MgHgTe2 in I-42d, tetragonal / HSE06+D3 / net magnetic moment 0.00 μB per atom
Ag4P2S7 in C2/c, monoclinic / r²SCAN / net magnetic moment 0.00 μB per atom
Zr2S in Pnnm, orthorhombic / r²SCAN / net magnetic moment 0.00 μB per atom
Sc4CS2 in Cmmm, orthorhombic / r²SCAN+rVV10 / net magnetic moment 0.00 μB per atom
La5PSe4 in I4/mmm, tetragonal / r²SCAN+rVV10 / net magnetic moment 0.00 μB per atom
TlSeS2 in P1, triclinic / vdW-DF3-opt2 / net magnetic moment 0.00 μB per atom
Fe15CoP64 in C2, monoclinic / r²SCAN (remark: the magnetic order is undecided) / net magnetic moment 0.00 μB per atom
Y4As3 in R-3m, rhombohedral / r²SCAN / net magnetic moment 0.00 μB per atom
TlBi4Cu3W8O32 in P-1, triclinic / HSE06 / net magnetic moment 0.00 μB per atom
RuGe in Pm-3m, cubic / r²SCAN / net magnetic moment 0.00 μB per atom
Ba12Sr3CaTi16O48 in I4mm, tetragonal / r²SCANh / net magnetic moment 0.00 μB per atom
Sr3AlSb3 in Cmce, orthorhombic / r²SCAN / net magnetic moment 0.00 μB per atom
YCrO3 in Pnma / HSE06 / net magnetic moment 0.00 μB per atom
HgIn2GeN4 in I-42m, tetragonal / r²SCAN / net magnetic moment 0.00 μB per atom
Co16ZnSi15 in Fm-3m, cubic / r²SCAN / net magnetic moment 0.44 μB per atom
La4HfN5 in I4 / r²SCAN / net magnetic moment 0.00 μB per atom
Bi3Se4 in R-3m, rhombohedral / r²SCAN+rVV10 / net magnetic moment 0.00 μB per atom
In2SnO5 in Cmcm, orthorhombic / HSE06 / net magnetic moment 0.00 μB per atom
MgGa2SnN4 in I-42m, tetragonal / HSE06 / net magnetic moment 0.00 μB per atom
Cu6GaO8 in Fm-3m, cubic / r²SCAN (remark: the magnetic order is undecided) / net magnetic moment 0.07 μB per atom
SrMg16Al12 in I-43m, cubic / r²SCAN / net magnetic moment 0.00 μB per atom
Y3Zn11 in Immm, orthorhombic / r²SCAN / net magnetic moment 0.00 μB per atom
Ca5Si2N6 in C2/c, monoclinic / HSE06 / net magnetic moment 0.00 μB per atom
IrSi3P3 in P1 / r²SCAN+rVV10 / net magnetic moment 0.00 μB per atom
orthorhombic BiSbSe3 in Pnma / r²SCAN+D4 / net magnetic moment 0.00 μB per atom
periclase (MgO) / PBE0 / net magnetic moment 0.00 μB per atom
La4Ti9Si4O30 in C2/m, monoclinic / r²SCAN / net magnetic moment 0.00 μB per atom
ZnIn2SnAs4 in I-42m, tetragonal / r²SCAN+rVV10 / net magnetic moment 0.00 μB per atom
Ti4CO in I-4m2, tetragonal / r²SCAN / net magnetic moment 0.00 μB per atom
Sm2MnTiO6 in P21/c / r²SCAN+U+rVV10 (remark: 4f moments left out) / net magnetic moment 0.00 μB per atom
LiNd4Se5 in I4/m, tetragonal / r²SCAN (remark: 4f moments left out) / net magnetic moment 0.00 μB per atom
Hf4Bi3Te in Pmmn, orthorhombic / r²SCAN+D4 / net magnetic moment 0.00 μB per atom